Calculated properties

* Nb5Pb (Cmmm, #65): DFT-PBEsol bulk modulus 170 GPa
* In3Al2P2Sb3 (R3m, #160): SevenNet-0+D3(BJ) (machine-learned potential) bulk modulus 52 GPa
* LuInOSe2 (P4/nmm, #129): DFT-PBEsol bulk modulus 80 GPa
* SrBaNI (P-6m2, #187): PET-OMat-S (machine-learned potential) bulk modulus 37 GPa